Sc<sub>2</sub>AgSe [P6<sub>3</sub>/mmc] by HSE06 hybrid DFT → calculated band-gap energy 0.00 eV
CuZn<sub>3</sub>Ni<sub>36</sub>O<sub>40</sub> [P-1] by HSE06 hybrid DFT → calculated band-gap energy 3.07 eV